Crystal, Space group, System, Functional, Lowest q = 0 optical phonon frequency ν_opt (minus sign if imaginary) [cm⁻¹]
TiRuO4, P-421m, uniaxially strained by +1% along [001], GGA-PBE, 84.04
LaZnPO, P4/nmm, +0.5% equibiaxial strain in (100), GGA-PBE, 55.96
RuCoAl2, P4/mmm, +2.25% shear strain between [110] and [001], MACE-MPA-0 (machine-learned potential), 165.0
TiWGe2Si2, Amm2, -, PET-OMat-S (machine-learned potential), 132.7